Ta2HfTe6 (C2/m); r²SCAN+rVV10; Ta–Te nearest-neighbor distance: 2.75 Å; Hf–Te nearest-neighbor distance: 2.84 Å